{"formula": "Gd3Si2S8Br", "sg": "#15", "xc": "r2SCAN", "linear pressure coefficient of Eg [meV/GPa]": 35.9, "calculated band gap volume deformation potential [eV]": -1.93, "calculated rate of change of the minimum vertical gap with the natural logarithm of volume [eV]": -2.06, "logarithmic volume derivative of the magnetic moment": 0.01, "bulk modulus B [GPa]": 53.8}
{"formula": "Ag3Ga2AlSe6", "sg": "I-4", "xc": "r2SCAN", "linear pressure coefficient of Eg [meV/GPa]": 50.2, "calculated band gap volume deformation potential [eV]": -2.91, "calculated rate of change of the minimum vertical gap with the natural logarithm of volume [eV]": -2.91, "bulk modulus B [GPa]": 58.0}
{"formula": "C6H12CaO12Zn", "sg": "C2/c", "xc": "r2SCAN+rVV10", "linear pressure coefficient of Eg [meV/GPa]": -6.4, "calculated band gap volume deformation potential [eV]": 0.19, "calculated rate of change of the minimum vertical gap with the natural logarithm of volume [eV]": 0.18, "bulk modulus B [GPa]": 30.2}
{"formula": "zinc tantalate (ZnTa2O6)", "sg": "#12", "xc": "r2SCAN", "linear pressure coefficient of Eg [meV/GPa]": -6.3, "calculated band gap volume deformation potential [eV]": 0.81, "bulk modulus B [GPa]": 128}
{"formula": "C20H20Cl2N2O4", "sg": "#2", "xc": "r2SCAN+rVV10", "linear pressure coefficient of Eg [meV/GPa]": -29.2, "calculated band gap volume deformation potential [eV]": 0.42, "calculated rate of change of the minimum vertical gap with the natural logarithm of volume [eV]": 0.43, "bulk modulus B [GPa]": 14.4}
{"formula": "selenium monosulfide (SeS)", "sg": "#19", "xc": "r2SCAN+rVV10", "linear pressure coefficient of Eg [meV/GPa]": -105, "calculated band gap volume deformation potential [eV]": 1.31, "calculated rate of change of the minimum vertical gap with the natural logarithm of volume [eV]": 0.63, "bulk modulus B [GPa]": 12.4}
{"formula": "K2OsCOBr5", "sg": "Pnma", "xc": "r2SCAN+rVV10", "linear pressure coefficient of Eg [meV/GPa]": -77.2, "calculated band gap volume deformation potential [eV]": 1.30, "calculated rate of change of the minimum vertical gap with the natural logarithm of volume [eV]": 1.30, "logarithmic volume derivative of the magnetic moment": 0.06, "bulk modulus B [GPa]": 16.9}
{"formula": "Ti17O24N6", "sg": "#5", "xc": "r2SCAN+U", "linear pressure coefficient of Eg [meV/GPa]": -14.2, "calculated band gap volume deformation potential [eV]": 2.52, "bulk modulus B [GPa]": 177}
{"formula": "C13H19NO4", "sg": "P21", "xc": "r2SCAN+rVV10", "linear pressure coefficient of Eg [meV/GPa]": -78.1, "calculated band gap volume deformation potential [eV]": 1.17, "calculated rate of change of the minimum vertical gap with the natural logarithm of volume [eV]": 1.12, "bulk modulus B [GPa]": 15.0}
{"formula": "YCuTe2", "sg": "#156", "xc": "r2SCAN+rVV10", "linear pressure coefficient of Eg [meV/GPa]": -48.9, "calculated band gap volume deformation potential [eV]": 2.80, "calculated rate of change of the minimum vertical gap with the natural logarithm of volume [eV]": 1.67, "bulk modulus B [GPa]": 57.2}
{"formula": "Ti3O5", "sg": "P1", "xc": "r2SCAN+U", "linear pressure coefficient of Eg [meV/GPa]": -14.9, "calculated band gap volume deformation potential [eV]": 2.67, "calculated rate of change of the minimum vertical gap with the natural logarithm of volume [eV]": 2.35, "logarithmic volume derivative of the magnetic moment": 0.32, "bulk modulus B [GPa]": 179}
{"formula": "CuMnGaS3", "sg": "Cm", "xc": "r2SCAN", "linear pressure coefficient of Eg [meV/GPa]": 55.1, "calculated band gap volume deformation potential [eV]": -4.14, "calculated rate of change of the minimum vertical gap with the natural logarithm of volume [eV]": -4.12, "logarithmic volume derivative of the magnetic moment": 0.17, "bulk modulus B [GPa]": 75.1}
{"formula": "ScSbO4", "sg": "#109", "xc": "r2SCAN", "linear pressure coefficient of Eg [meV/GPa]": 38.0, "calculated band gap volume deformation potential [eV]": -7.23, "calculated rate of change of the minimum vertical gap with the natural logarithm of volume [eV]": -7.23, "bulk modulus B [GPa]": 190}
{"formula": "diammonium hexachloroplatinate ((NH4)2PtCl6)", "sg": "#225", "xc": "r2SCAN+rVV10", "linear pressure coefficient of Eg [meV/GPa]": -76.7, "calculated band gap volume deformation potential [eV]": 1.79, "calculated rate of change of the minimum vertical gap with the natural logarithm of volume [eV]": 1.79, "bulk modulus B [GPa]": 23.3}
{"formula": "CaNTe", "sg": "#14", "xc": "r2SCAN+rVV10", "linear pressure coefficient of Eg [meV/GPa]": -134, "calculated band gap volume deformation potential [eV]": 2.98, "calculated rate of change of the minimum vertical gap with the natural logarithm of volume [eV]": 2.92, "bulk modulus B [GPa]": 22.2}
{"formula": "SmPS4", "sg": "#142", "xc": "r2SCAN", "remark": "4f levels left out", "linear pressure coefficient of Eg [meV/GPa]": 34.3, "calculated band gap volume deformation potential [eV]": -1.44, "calculated rate of change of the minimum vertical gap with the natural logarithm of volume [eV]": -1.56, "bulk modulus B [GPa]": 41.9}
{"formula": "BaV2O5(SeO3)", "sg": "#62", "xc": "r2SCAN", "linear pressure coefficient of Eg [meV/GPa]": 2.9, "calculated band gap volume deformation potential [eV]": -0.13, "calculated rate of change of the minimum vertical gap with the natural logarithm of volume [eV]": -0.62, "bulk modulus B [GPa]": 44.2}
{"formula": "defect chalcopyrite zinc indium telluride", "xc": "r2SCAN+rVV10", "linear pressure coefficient of Eg [meV/GPa]": 54.2, "calculated band gap volume deformation potential [eV]": -1.71, "calculated rate of change of the minimum vertical gap with the natural logarithm of volume [eV]": -1.71, "bulk modulus B [GPa]": 31.5}
{"formula": "LiMoO2(PO4)", "sg": "#14", "xc": "r2SCAN", "linear pressure coefficient of Eg [meV/GPa]": 40.3, "calculated band gap volume deformation potential [eV]": -2.12, "calculated rate of change of the minimum vertical gap with the natural logarithm of volume [eV]": -2.56, "bulk modulus B [GPa]": 52.6}
{"formula": "Sr5Ge2N6", "sg": "C2/c", "xc": "r2SCAN", "linear pressure coefficient of Eg [meV/GPa]": 51.3, "calculated band gap volume deformation potential [eV]": -4.13, "calculated rate of change of the minimum vertical gap with the natural logarithm of volume [eV]": -4.45, "bulk modulus B [GPa]": 80.5}
{"formula": "silicon(IV) sulfide (SiS2)", "sg": "#14", "xc": "r2SCAN+rVV10", "linear pressure coefficient of Eg [meV/GPa]": -208, "calculated band gap volume deformation potential [eV]": 3.51, "calculated rate of change of the minimum vertical gap with the natural logarithm of volume [eV]": 4.01, "bulk modulus B [GPa]": 16.9}
{"formula": "GeB2O3F2", "sg": "P31m", "xc": "r2SCAN+rVV10", "linear pressure coefficient of Eg [meV/GPa]": 29.7, "calculated band gap volume deformation potential [eV]": -1.68, "calculated rate of change of the minimum vertical gap with the natural logarithm of volume [eV]": -1.87, "bulk modulus B [GPa]": 56.4}
{"formula": "BaZrF6", "sg": "P21/c", "xc": "r2SCAN", "linear pressure coefficient of Eg [meV/GPa]": -20.4, "calculated band gap volume deformation potential [eV]": 1.06, "calculated rate of change of the minimum vertical gap with the natural logarithm of volume [eV]": 0.26, "bulk modulus B [GPa]": 51.8}
{"formula": "K3Na8Fe(NO3)2(SO4)6·6H2O", "sg": "R-3", "xc": "r2SCAN+U+rVV10", "linear pressure coefficient of Eg [meV/GPa]": 39.9, "calculated band gap volume deformation potential [eV]": -1.37, "calculated rate of change of the minimum vertical gap with the natural logarithm of volume [eV]": -1.37, "logarithmic volume derivative of the magnetic moment": 0.00, "bulk modulus B [GPa]": 34.4}